Computed values

With r²SCAN, we obtain for CsRb5OTe2 [Cm] a mean distance from Cs to its nearest neighbour of 2.801 Å and a mean distance from Rb to its nearest neighbour of 2.743 Å.